Computed values

According to r2SCAN+rVV10 with HSE06 band edges, rhombohedral Sb₂TeSe₂(0001) on a rhombohedral Al₂O₃(0001) substrate has a valence offset (film less substrate) of 1.93 eV and a conduction offset (film less substrate) of -5.76 eV.